Simulation summary

compound	symmetry	case	method	remark	result
copper	Fm3̄m, No. 225	unsupported (110) film with a thickness of 1.14 nm, made, 9 atomic layers, 300 K, current along [1-10]	PBEsol on rescaled r²SCAN geometries	not checked against measurements	ballistic conductance normalised to width 17.3 G₀/nm; Sharvin conductance per unit area 1.18 ×10¹⁵ S/m²; (G_bal/A)/(G_bal/A)_bulk 0.998; relative conductivity σ/σ_bulk (constant-τ approximation, same τ for both) 0.978
Ru	P63/mmc	free-standing 1.71 nm thick (0001) film, 8 atomic layers, with 7.9 O atoms/nm² adsorbed in an ordered layer on the top face, 300 K, current along [1-100]	RPBE on rescaled r²SCAN geometries	not checked against measurements	conductance per unit width in the ballistic limit (Fermi energy shifted by -0.2 eV) 29.3 G₀/nm; conductance per unit width in the ballistic limit (Fermi energy shifted by -0.1 eV) 28.6 G₀/nm; conductance per unit width in the ballistic limit (Fermi energy shifted by +0.1 eV) 29.9 G₀/nm; conductance per unit width in the ballistic limit (Fermi energy shifted by +0.2 eV) 29.9 G₀/nm
molybdenum disilicide	I4/mmm, No. 139	unsupported (110) film with a thickness of 0.68 nm, made, 3 atomic layers, 300 K, current along [1-10]	RPBE on rescaled r²SCAN geometries	not checked against measurements	conductance per unit width in the ballistic limit (Fermi energy shifted by -0.2 eV) 6.46 G₀/nm; conductance per unit width in the ballistic limit (Fermi energy shifted by -0.1 eV) 5.29 G₀/nm; conductance per unit width in the ballistic limit (Fermi energy shifted by +0.1 eV) 5.17 G₀/nm; conductance per unit width in the ballistic limit (Fermi energy shifted by +0.2 eV) 4.32 G₀/nm
Rh	Fm-3m	free-standing 1.1 nm thick (111) film, 5 atomic layers, 300 K, current along [1-21]	PBEsol + non-self-consistent spin-orbit coupling on rescaled r²SCAN geometries	not checked against measurements; functionals differ widely on its moments	conductance per unit width in the ballistic limit (Fermi energy shifted by -0.2 eV) 26.8 G₀/nm; conductance per unit width in the ballistic limit (Fermi energy shifted by -0.1 eV) 25.7 G₀/nm; conductance per unit width in the ballistic limit (Fermi energy shifted by +0.1 eV) 25.0 G₀/nm; conductance per unit width in the ballistic limit (Fermi energy shifted by +0.2 eV) 24.7 G₀/nm
CoSi2	Fm-3m	free-standing 0.75 nm thick (110) film, 4 atomic layers, with 5 Cl atoms/nm² adsorbed in an ordered layer on the top face, 300 K, current along [001]	RPBE on rescaled r²SCAN geometries	not checked against measurements	conductance per unit width in the ballistic limit (Fermi energy shifted by -0.2 eV) 4.03 G₀/nm; conductance per unit width in the ballistic limit (Fermi energy shifted by -0.1 eV) 3.96 G₀/nm; conductance per unit width in the ballistic limit (Fermi energy shifted by +0.1 eV) 3.19 G₀/nm; conductance per unit width in the ballistic limit (Fermi energy shifted by +0.2 eV) 3.34 G₀/nm